Simulation summary

According to r2SCAN+rVV10, ZrO₂:Y (Pca2₁, 6.25% cation-site substitution, 1.56% of O sites vacant for charge balance) ((111) film at -3% biaxial strain, one quasi-random Zr30Y2O63 cell) has an average QTAIM atomic charge of Y of 2.23 e, an average QTAIM atomic charge of Zr of 2.68 e and an average QTAIM atomic charge of O of -1.35 e.

At the r2SCAN+rVV10 level, monoclinic (P21/c) ZrO2 with Y on 12.5% of the cation sites and compensating vacancies on 3.12% of the O sites, with the dopants clustered on neighbouring sites (stress-free, Zr28Y4O62 cell) shows an average QTAIM atomic charge of Y of 2.23 e, an average QTAIM atomic charge of Zr of 2.67 e and an average QTAIM atomic charge of O of -1.35 e.

At the r2SCAN+rVV10 level, antipolar orthorhombic (Pbca) Hf0.5Zr0.5O2 with Y on 6.25% of the cation sites and compensating vacancies on 1.56% of the O sites (clamped to the polar phase's (001) plane at -3% biaxial strain, in its own lowest orientation, one quasi-random Hf15Zr15Y2O63 cell) shows an average QTAIM atomic charge of Y of 2.23 e, an average QTAIM atomic charge of Hf of 2.72 e, an average QTAIM atomic charge of Zr of 2.68 e and an average QTAIM atomic charge of O of -1.36 e.

According to r2SCAN+rVV10, polar orthorhombic (Pca21) HfO2 with Y on 6.25% of the cation sites and compensating vacancies on 1.56% of the O sites (stress-free, one quasi-random Hf30Y2O63 cell) has an average QTAIM atomic charge of Y of 2.24 e, an average QTAIM atomic charge of Hf of 2.73 e and an average QTAIM atomic charge of O of -1.37 e.

According to r2SCAN+rVV10, antipolar Pbca-Hf₀.₅Zr₀.₅O₂ with 12.5% of the host cations replaced by yttrium and 3.12% of the oxygen sites left vacant to compensate (stress-free, one quasi-random Hf14Zr14Y4O62 cell) has an average QTAIM atomic charge of Y of 2.25 e, an average QTAIM atomic charge of Hf of 2.72 e, an average QTAIM atomic charge of Zr of 2.68 e and an average QTAIM atomic charge of O of -1.36 e.

According to r2SCAN+rVV10, monoclinic P21/c Hf₀.₅Zr₀.₅O₂ co-doped with Y (12.5%) and Nb (12.5%) on the cation sublattice (stress-free, one quasi-random Hf12Zr12Y4Nb4O64 cell) has an average QTAIM atomic charge of Y of 2.23 e, an average QTAIM atomic charge of Hf of 2.72 e, an average QTAIM atomic charge of Zr of 2.68 e, an average QTAIM atomic charge of Nb of 2.87 e and an average QTAIM atomic charge of O of -1.33 e.

According to r2SCAN+rVV10, tetragonal (P42/nmc) Hf0.5Zr0.5O2 with Y on 12.5% of the cation sites, Ce on 6.25% of the cation sites and compensating vacancies on 3.12% of the O sites (stress-free, one quasi-random Hf13Zr13Y4Ce2O62 cell) (remark: the tetragonal cell is distorted, and is tetragonal only on average; nearer to cubic than to tetragonal) has an average QTAIM atomic charge of Y of 2.26 e, an average QTAIM atomic charge of Hf of 2.72 e, an average QTAIM atomic charge of Zr of 2.69 e, an average QTAIM atomic charge of Ce of 2.39 e and an average QTAIM atomic charge of O of -1.36 e.

According to r2SCAN+rVV10, antipolar orthorhombic (Pbca) ZrO2 with Y on 6.25% of the cation sites and F on 3.12% of the anion sites (stress-free, one quasi-random Zr30Y2O62F2 cell) has an average QTAIM atomic charge of Y of 2.26 e, an average QTAIM atomic charge of Zr of 2.69 e, an average QTAIM atomic charge of O of -1.35 e and an average QTAIM atomic charge of F of -0.82 e.